DFT results

Al(CH3)F adsorbed on Al/Rh-terminated RhAl(110) precovered with 6.9 Al(CH3) per nm², 1.01 nm² cell | rev-vdW-DF2 (remark: the layer rearranges into a higher form than its reference, and a lower one may exist; an adsorbed state may be short-lived) | shortest interfacial Al–Rh bond, adsorbate Al to surface Rh 2.51 Å | shortest Al_ads–Al_surf distance 2.77 Å | shortest interfacial F–Al bond, adsorbate F to surface Al 1.98 Å | intra-adsorbate Al–C bond length 1.98 Å | intra-adsorbate C–H bond length 1.10 Å | intra-adsorbate Al–F bond length 1.84 Å
hydroxylated anatase TiO2(001), with 4.7 terminal OH per nm², C atom (bonded to 2 H, C and Si) of intact adsorbed Si(nPr)Cl3, coverage 0.78 per nm² | PBEsol ΔSCF on r2SCAN+rVV10 geometries (remark: not checked against measurements; the real surface's full reconstruction is left out) | core-level C 1s binding-energy shift (relative to C bonded to 2 H, C and Si in gaseous Si(nPr)Cl3) -1.19 eV
amorphous InGaO_x (In/Ga = 1/2), O atom (bonded to 4 Ga; 2.47 Å from the defect) at an O vacancy with one H 3.6 Å away (charge -1; as H on metal; the missing O was bonded to 1 In and 2 Ga; the metals nearest to the vacant site are In at 1.5 Å, Ga at 1.7 Å, In at 2.5 Å, Ga at 3.0 Å and Ga at 3.3 Å) | r2SCAN (remark: not checked against measurements; a learned potential made the glass; metals trap two of the electrons, and in HSE06 such forms are almost never as stable as charge +1; without the cell's charged background, about 0.2 eV higher per unit of positive charge; with the core hole its sign may differ) | initial-state O 1s core-level binding energy shift relative to the O average in the defect-free film 0.12 eV | initial-state contribution to the O 1s binding energy shift, referenced to the same atom with no defect present -0.41 eV
GeSe in the amorphous state, reaction Ge-Se + NH3 → Ge-NH2 + H-Se of one molecule with one Ge-Se bond, for a representative 2.4 Å Ge–Se bond, attacked Ge coordinated by 2 Se and 2 Ge, leaving Se by 2 Ge, Ge–Se–Ge angle 96° | rev-vdW-DF2 on r2SCAN+rVV10 geometries (remark: barely checked against measurements; a learned potential made the glass; probably about 0.2 eV too low, to judge by coupled cluster on molecules; the highest of 2 saddles; the attacked bond doesn't fully break) | saddle-point energy (isolated molecule + pristine glass taken as zero) 1.56 eV
Cl_O defect in a-In-Ga-O (In/Ga = 1/5), site average, E$_F$ at the conduction-band edge, referenced to ½Cl$_2$ and ½O$_2$ | DD-PBE0 (remark: a learned potential made the glass; not checked against measurements; some of its traps are shallow in r2SCAN, and may ionise in a larger cell) | formation energy in charge state -1 3.04 eV
GeS$_2$ in the amorphous state, reaction Ge-S + H2S → Ge-SH + H-S of one molecule with one Ge-S bond, a single 2.42 Å bond, picked for its low product energy, between the attacked Ge (bound to 2 S) and the leaving S (bound to 2 Ge, bond angle 89°) | PBE0-D3(BJ) on r2SCAN+rVV10 geometries (remark: a learned potential made the glass; leaves out any barrier to the bond's final parting) | calculated Γ-point band gap of the cell at the transition state 3.12 eV
reaction Ni(Me-amd)2* + O* → Ni(CH3NC(CH3)NCH2)(Me-amd)* + OH* on Ni(111), Me-amd: N,N'-dimethylacetamidinate | optB88-vdW//rev-vdW-DF2 (remark: the same calculation in rev-vdW-DF2 missed its lab check; the barrier may be too low, as DFT didn't follow the whole path) | reaction barrier referenced to the separately adsorbed reactants 1.13 eV
diamond cubic Si (space group Fd$\bar{3}$m), Pt substitutional adjacent to a Sn substitutional, ground-state configuration in each charge state | HSE06 | hydrostatic strain-induced shift in formation energy for charge state q = +1 at ΔV/V = -1.5%, with E$_F$ at the valence band maximum 96 meV | hydrostatic strain-induced shift in formation energy for charge state q = +1 at ΔV/V = +1.5%, with E$_F$ at the valence band maximum -94 meV | change in defect formation energy at -2% biaxial strain in the (001) plane, most favorable orientation, charge state +1, Fermi level at the VBM 124 meV | change in defect formation energy at +2% biaxial strain in the (001) plane, most favorable orientation, charge state +1, Fermi level at the VBM -88 meV | E$_{form}$(ε = -1%) − E$_{form}$(ε = 0), uniaxial σ ∥ [110], q = +1, E$_F$ = E$_V$, lowest-energy orientation 76 meV | E$_{form}$(ε = +1%) − E$_{form}$(ε = 0), uniaxial σ ∥ [110], q = +1, E$_F$ = E$_V$, lowest-energy orientation -69 meV
(111) facet of In$_2$O$_3$ in the bixbyite structure, hydroxylated to 3.4 bridging OH per nm², C atom (in C9H21O3Ti; bonded to H, O and 2 C; one of 3 alike) of the adsorbed product of the step O-H* + Ti(OiPr)4 → O-Ti(OiPr)3* + iPrOH, coverage = 0.56/nm2 | r2SCAN ΔSCF on r2SCAN+rVV10 geometries (remark: its lab check passed, but had no case like this; the product may have lower forms) | E$_B$(C 1s) (adsorbate-free surface E$_{vac}$ = 0, calibrated to one experimental line) 290.82 eV
monoclinic ZrO2 (space group P21/c), C on O's site next to Ga on Zr's site, charge 0, spin 1/2, on the O site with 3 Zr at a mean 2.09 Å, about C1 symmetry, nucleus: Zr with 7 O at 2.05 to 2.30 Å and 1 C at 2.76 Å, 2.76 Å from the atom with the most spin | DD-PBE0 on HSE06 geometries (remark: this charge is never the stable one; the isotropic part is numerically unsure by about 3 MHz; the isotropic part lacks core polarization) | a$_{iso}$(⁹¹Zr) 12.0 MHz
hexagonal VN (space group P$\bar{6}$m2), vacancy-mediated migration of Ga, substituting for N, as a complex with a vacant N site | r2SCAN (remark: not checked against measurements; a structure wasn't relaxed in its final electronic state) | solute–vacancy binding energy (positive = attractive) 0.56 eV
Ge(111), with one H on each top Ge atom, etch step (*Ge)GeH3 + HCl(g) → *GeH + GeH3Cl(g) (HCl breaking the last Ge-Ge back bond), 1.25 nm² cell | transition-state theory on HSE06-D3(BJ)//r2SCAN+rVV10 with a ωB97M-V cluster correction (remark: r2SCAN+rVV10 missed its lab check on barriers) | log10(r/s⁻¹) for barrier crossing per vacant site from the gas at 1 Torr and 25 °C -24.0 | log10(r/s⁻¹) for barrier crossing per vacant site from the gas at 1 Torr and 250 °C -12.7 | log10(r/s⁻¹) for barrier crossing per vacant site from the gas at 1 Torr and 600 °C -6.6 | log₁₀[k(25 °C)/s⁻¹] for reaction from the adsorbed complex -18.4 | log₁₀[k(250 °C)/s⁻¹] for reaction from the adsorbed complex -6.4
a-SiO$_2$-coated a-InGaZnO$_4$ (model structure 2), Si atom (bonded to 3 O at 1.59 Å and 1 H at 1.64 Å; bonded to the added H; 5.7 Å into the amorphous SiO2 from the interface) at an O vacancy with added H (charge +1; 5.7 Å into the amorphous SiO2 from the interface) in a stack | r2SCAN ΔSCF on HSE06 geometries (remark: atoms' shifts narrowly missed their lab check; one small model of the interface; a final state kept from drawing electrons into an empty level; the frozen core made Si's shifts 12% too large in test molecules) | Si 2p chemical shift from the average binding energy in the bulk-like region of the amorphous SiO$_2$ in the absence of the defect 1.77 eV
α-Al$_2$O$_3$, La substitutional on Al adjacent to a Si substitutional on Al, charge 0, spin 1/2, about C1 symmetry, nucleus: O with 3 Al at 1.81 to 2.01 Å, 2.35 Å from the atom with the most spin | r2SCAN on HSE06 geometries (remark: this charge is never the stable one) | quadrupolar coupling constant χ of oxygen-17 1.95 MHz | integrated spin magnetization in the atom's Voronoi volume 0.091 electrons
rutile SnO$_2$ (space group P4$_2$/mnm), Re substitutional on Sn, total magnetization (μB): 0 for q = +3, 1 for q = +2 | DD-r2SCAN (remark: such values missed their lab check) | lattice relaxation energy in charge state +3, starting from the relaxed structure of charge state +2 0.95 eV | mean number of phonons emitted (Huang–Rhys factor) on relaxing in charge state +3 from the charge +2 geometry 24 | effective mode energy in charge state +3, one-dimensional +3/+2 configuration coordinate 33 meV | lattice relaxation energy in charge state +2, starting from the relaxed structure of charge state +3 0.99 eV | mean number of phonons emitted (Huang–Rhys factor) on relaxing in charge state +2 from the charge +3 geometry 25 | effective mode energy in charge state +2, one-dimensional +3/+2 configuration coordinate 34 meV
am-Ta$_2$O$_5$ with a surface OH concentration of 4.7 per nm², Cl atom (in Cl4Ta; bonded to Ta; accepting an H bond from O; one of 4 alike) of the adsorbed product of the step O-H* + TaCl5 → O-TaCl4* + HCl, coverage = 0.79/nm2 | r2SCAN+rVV10 (remark: one small patch, and a learned potential made the glass; the surface is metastable, as it has a lower form; the product may have lower forms) | d(Cl–Ta) 2.40 Å | H···A distance as acceptor A in O–H···A 2.20 Å | vertical distance above the highest heavy atom of the adsorbate-free surface 0.4 Å